DFT results

Compound & Space group & Method & Remark & Result \\
\hline
ordered Sn$_{0.5}$Si$_{0.5}$O$_{2}$ & P2, no. 3 & vdW-DF-cx & doubtful: it includes the strain energy of another functional's geometry & formation enthalpy -1.97 eV atom⁻¹ \\
B1 yttrium mononitride & - & DFT (LDA) & - & longitudinal sound velocity v$_{l}$ (polycrystalline) 7.680 km s⁻¹; v$_{t}$ (polycrystal) 4.710 km s⁻¹; Debye temperature (elastic) 642.7 K \\
CdFe$_{4}$Mn$_{2}$Pb & R-3m, no. 166 & TPSS & - & near-Fermi-level density of states (DOS, window half-width ≈ 0.2 eV) 1.138 states/eV per atom; spin polarization around the Fermi energy -45.42 %; largest on-site spin moment 2.755 Bohr magnetons \\
Ga5P3As2 & R3m & DFT (LDA) & doubtful: it includes the strain energy of another functional's geometry & formation enthalpy -0.35 eV atom⁻¹ \\